Simulation summary

[DFT (r2SCAN)] β-LiAsSe2: electronic permittivity by r2SCAN = 11.05
[r2SCAN+rVV10] monoclinic TiNi2Te2 (#12): density = 6.92 g/cm³, cohesive energy = 4.46 eV/atom, states at Fermi level = 0.111 per eV per atom
[hybrid DFT (HSE06)] orthorhombic gallium antimonate (#18): calculated least direct gap = 3.33 eV
[at 0 K, r2SCAN+rVV10] trigonal MgBaPBr (#156): largest clamped Pockels coefficient r = 5.62 pm/V, clamped n³r in the best direction = 52.5 pm/V, largest clamped n³r over the permittivity along the field = 6.36 pm/V